Calculated properties

| Compound | Space group | System | Functional | Result |
|---|---|---|---|---|
| AuPt₂Ru | No. 166 | - | PBEsol | average volume per atom 15.1 Å³/atom |
| AsHfOs | No. 189 | - | optB88-vdW | near-Fermi-level density of states (DOS, window half-width ≈ 0.2 eV) 0.565 states/eV per atom |
| Al₅AsSeTe₃ | No. 44 | - | r²SCAN | formation enthalpy -0.27 eV atom⁻¹ |
| Cs2AgCl | Cmcm | neutral Cl vacancy, 40-atom cell, from the pure elements | MACE-MPA-0 (machine-learned potential) | formation enthalpy 4.34 eV |